Q: What does r2SCAN give for an O atom (of a hydroxyl; neighbours Zn at 2.03 Å (which has 4 O), Zn at 2.05 Å (4 O), In at 2.47 Å (6 O); H at 0.968 Å; 0.97 Å from the defect) at interstitial H (charge +1; as a hydroxyl; nearest metals Zn at 2.5 Å, Zn at 2.5 Å, In at 2.8 Å, Zn at 3.4 Å and In at 3.5 Å) in amorphous InGaZnO4 of low density (5.53 g/cm³) (remark: not checked against measurements; a learned potential made the glass; without the cell's charged background, about 0.2 eV higher per unit of positive charge; with the core hole its sign may differ)?
A: The initial-state chemical shift of the O 1s binding energy from its mean in the defect-free film is 0.98 eV and the initial-state O 1s core-level binding energy shift relative to the same atom in the defect-free structure is 2.10 eV.

Q: What does DD-r2SCAN give for B on Si's site next to interstitial H in α-quartz SiO2 in P3221 (net spin 1 μB at charge +1 and 0 μB at charge 0) (remark: such values missed their lab check)?
A: The vertical emission energy for radiative capture of an electron by the defect in charge state +1 is 6.50 eV, the vertical photoionisation energy for electron release from charge state 0 is 10.54 eV and the vertical optical ionization energy, hole to the valence band, initial charge state +1 is 4.08 eV.